First-principles data

DFT-r2SCAN run on zinc beryllium selenide ZnBeSe2 in Pmn21, No. 31 finished: mean on site force constant (Zn) = 111 N/m, mean on site force constant (Be) = 110 N/m, mean on site force constant (Se) = 155 N/m